DFT results

AgCo2Y2 (space group P4/mbm, No. 127) by DFT-r2SCAN => ε′(633 nm) -2.9, imaginary part of the dielectric function at 633 nm 17
Zr2ScSi2 (space group P4/mbm, No. 127) by DFT-r2SCAN => ε′(633 nm) 7.6, imaginary part of the dielectric function at 633 nm 21
GaIr2BaGe (space group P4/nmm, No. 129) by DFT-r2SCAN => ε′(633 nm) 1.0, imaginary part of the dielectric function at 633 nm 18
bcc Th by DFT-r2SCAN => ε′(633 nm) -20, imaginary part of the dielectric function at 633 nm 26
MgIrSn (space group P4/nmm) by DFT-r2SCAN => ε′(633 nm) 3.2, imaginary part of the dielectric function at 633 nm 19
BaSr3Pd8 (space group R3m) by DFT-r2SCAN => ε′(633 nm) 4.6, imaginary part of the dielectric function at 633 nm 23
Ir4Fe3 (space group I4/mmm, No. 139) by DFT-r2SCAN => ε′(633 nm) -11, imaginary part of the dielectric function at 633 nm 34
Ba5Ag2N2 (space group C2/m) by r²SCAN+rVV10 => ε′(633 nm) 1.9, imaginary part of the dielectric function at 633 nm 9.7
RuNi6W2 (space group C2/m, No. 12) by DFT-r2SCAN => ε′(633 nm) 1.7, imaginary part of the dielectric function at 633 nm 39
SrRhAl6 (space group P4/mmm) by DFT-r2SCAN => ε′(633 nm) -2.2, imaginary part of the dielectric function at 633 nm 14
Rh9Ti3Y3Si2 (space group P-62m, No. 189) by DFT-r2SCAN => ε′(633 nm) 4.0, imaginary part of the dielectric function at 633 nm 21
Zn2Ni4La3 (space group C2/m, No. 12) by DFT-r2SCAN => ε′(633 nm) -0.46, imaginary part of the dielectric function at 633 nm 20